When the neutral point defect Li_i in Na2LiRh3O6 (space group No. 12) (relative to the pure elements, supercell of 36 atoms) is calculated with DFT-PBE, the defect formation energy is 0.9 eV.